At the r2SCAN meta-GGA level, interstitial B in amorphous W₃₆Si₁₄N₅₀ (initially placed in the largest voids and relaxed, averaged over sites) (remark: a learned potential made the glass) shows a Bader charge of B (at the easiest hop's saddle) of 1.03 e, a Bader volume of B (at the easiest hop's saddle) of 5.6 Å³, a magnetic moment of B (at the easiest hop's saddle) of 0 μB and a distance from B to its nearest atom (at the easiest hop's saddle) of 1.53 Å.